{"formula": "In2GeSe4", "sg": "I222", "xc": "r2SCANh", "formation energy per atom [eV/atom]": -0.49}
{"formula": "alluaudite NaMnFe₂(PO₄)₃", "xc": "r2SCAN+U", "magnetic moment per atom [μ_B/atom]": 0.00}
{"formula": "rhombohedral MnGe₂Se₄", "sg": "R3̄m", "xc": "r2SCAN+rVV10", "max. atomic moment [Bohr magnetons]": 3.85, "magnetisation μ_0M [T]": 0.00, "spin polarization ratio at the Fermi energy (absolute value) [%]": 0.00, "lowest energy among non-FM spin configurations, referenced to FM [meV per magnetic atom]": -45}
{"formula": "CaNiGa6", "sg": "P4/mmm", "case": "(001) surface, slab: large", "xc": "RPBE", "remark": "relaxed again to a volume 8% larger than its try's", "CO adsorption energy (RPBE) [eV]": -0.382}
{"formula": "hexagonal Gd₅Pb₃", "sg": "P6₃/mcm", "xc": "r2SCAN+rVV10", "V/N [Å³ per atom]": 30.0}
{"formula": "monoclinic C₂H₆O₂Se", "sg": "C2/c", "xc": "r2SCAN+rVV10", "mass density [g/cm^3]": 2.23, "energy relative to the most stable decomposition products [meV atom⁻¹]": 388, "cohesive energy [eV/atom]": 3.68}
{"formula": "Sn3WO6", "sg": "C2/c", "case": "interstitial P", "xc": "the study of a defect (r2SCAN+rVV10, against HSE06's band edges)", "energy of formation of the defect with the Fermi energy at the gap centre, in the growth limit that favours it [eV]": 2.45, "interstitial E_f at E_F = E_g/2 (elemental chemical potential) [eV]": 0.95}
{"formula": "trigonal BaCd₂V₂O₈", "sg": "P3̄", "case": "neutral vacancy on the O sublattice, O-rich", "xc": "r2SCAN+U", "formation energy [eV]": 3.90}
{"formula": "cubic Ca₃Al₂Si₃O₁₂", "sg": "Ia3̄d", "xc": "an optimally tuned hybrid", "theoretical bandgap [eV]": 8.76}
{"formula": "tetragonal HfZrC₂", "sg": "P4/mmm", "xc": "r2SCAN+rVV10", "bulk modulus B_0 [GPa]": 242}
{"formula": "(100) orthorhombic inverse perovskite Sr₃SiO surface", "xc": "r2SCAN+rVV10", "γ_surf [J/m^2]": 0.76}
{"formula": "(311) double perovskite Ba₂LuSbO₆ surface", "xc": "r²SCAN", "remark": "may be polar", "γ_surf [J/m^2]": 1.53}